Ni₂NbTe₂Se in No. 11, two-dimensional (2D) nanosheet, 1-layer-thick film
functional: r2SCAN+D3(BJ)
cleavage energy E_cl: 0.5 J/m²

InSe₃ in No. 1, two-dimensional (2D) nanosheet, 1-layer-thick film
functional: HSE06+D3
cleavage energy E_cl: 0.2 J/m²

Be₂H₃BO₅ in No. 1, two-dimensional (2D) nanosheet, layer count 2
functional: r2SCAN+D3(BJ)
cleavage energy E_cl: 3.0 J/m²

Sn₂O₃ in No. 148, two-dimensional (2D) nanosheet, layer count 2
functional: rVV10
cleavage energy E_cl: 0.3 J/m²

In₂ScSe₄ in No. 166, two-dimensional (2D) nanosheet, layer count 2
functional: BEEF-vdW
cleavage energy E_cl: 0.2 J/m²

Tl₂SrO₂ in No. 166, two-dimensional (2D) nanosheet, layer count 2
functional: vdW-DF-cx
cleavage energy E_cl: 0.4 J/m²

Hf3ZrS2Se6 in Pm, sheet, 1 layer
functional: r2SCAN+D3(BJ)
cleavage energy E_cl: 0.3 J/m²

Sn₃TiS₈ in No. 10, two-dimensional (2D) nanosheet, 1-layer-thick film
functional: rev-vdW-DF2
cleavage energy E_cl: 0.3 J/m²

PtSnS₃Se in No. 8, two-dimensional (2D) nanosheet, 1-layer-thick film
functional: r2SCAN+D3(BJ)
cleavage energy E_cl: 0.3 J/m²

CdSrAsI in No. 166, two-dimensional (2D) nanosheet, 1-layer-thick film
functional: PET-OMat-S+D3(BJ) (machine-learned potential)
cleavage energy E_cl: 0.2 J/m²

alpha-ZrI₂, two-dimensional (2D) nanosheet, layer count 2
functional: r2SCAN+D3(BJ)
cleavage energy E_cl: 0.3 J/m²

alpha-SnO in No. 129, two-dimensional (2D) nanosheet, layer count 3
functional: rev-vdW-DF2
cleavage energy E_cl: 0.4 J/m²

InAt₃ in No. 12, two-dimensional (2D) nanosheet, layer count 2
functional: r2SCAN+D3(BJ)
cleavage energy E_cl: 0.2 J/m²

ReMoTaSe₆ in No. 8, two-dimensional (2D) nanosheet, layer count 2
functional: BEEF-vdW
cleavage energy E_cl: 0.2 J/m²

TaS₂H in No. 160, two-dimensional (2D) nanosheet, layer count 4
functional: r2SCAN+D3(BJ)
cleavage energy E_cl: 0.4 J/m²

MoZnO₄ in No. 15, two-dimensional (2D) nanosheet, 1-layer-thick film
functional: vdW-DF-C09
cleavage energy E_cl: 0.6 J/m²